With r2SCAN+rVV10, we obtain for the (110) surface of β-HgS (F-43m) (12.5 Å film) an EA of 5.1 eV.
Calculations on the (11-20) facet of rhombohedral Al₂PSb (R3m, rhombohedral) (slab thickness = 8.2 Å) with WC yield an EA of 4.2 eV.